{"compound": "CaRhIrSn2", "space_group": "P4/nmm", "method": "r²SCAN", "density of electronic states at ε_F [per eV per atom]": 0.44}